{"formula": "tantalum nitride Ta4N5", "sg": "No. 87", "case": "oxygen diffusing interstitially, highest saddle for diffusion along [001], O coordinated by 1 N, host N off lattice sites", "xc": "r2SCAN meta-GGA", "lower O vibrational frequency ħω normal to the jump path in a rigid host lattice [meV]": 79, "energy ħω of the higher of the two O modes transverse to the diffusion path (frozen lattice) [meV]": 109}